Computed values

At the PBE level, the (001) surface of IrO2 (P42/mnm) (9.5 Å film) (remark: doubtful: it includes the strain energy of another functional's geometry) shows a surface energy per unit area of 2.39 J/m2.